DFT results

According to r2SCAN+rVV10, trigonal In₂Mg₃Ge₃Te₉ (space group P3m1, #156) (remark: the magnetic order is undecided) has a magnetization M of 0.03 μB/atom.
At the r²SCAN level, monoclinic Mo₃₅TaN₁₉ (space group Cm, #8) shows a magnetization M of 0.00 μB/atom.
According to HSE06, Zn2(NH2)F3 (space group P21) has a magnetization M of 0.00 μB/atom.
According to r2SCAN+U, tetragonal CrBa₃O₅ (space group I4/mcm, #140) has a magnetization M of 0.00 μB/atom.
According to vdW-DF3-opt2, W18CS35 (space group P3m1) has a magnetization M of 0.00 μB/atom.
At the r²SCAN level, orthorhombic CoMnAs (space group Pnma, #62) shows a magnetization M of 1.03 μB/atom.
At the r²SCAN level, tetragonal Tl₂La₃ (space group P4₂/mnm, #136) (remark: the magnetic order is undecided) shows a magnetization M of 0.41 μB/atom.
According to r²SCAN, tetragonal Ti₁₆Ba₁₅N₃₂ (space group P4mm, #99) has a magnetization M of 0.00 μB/atom.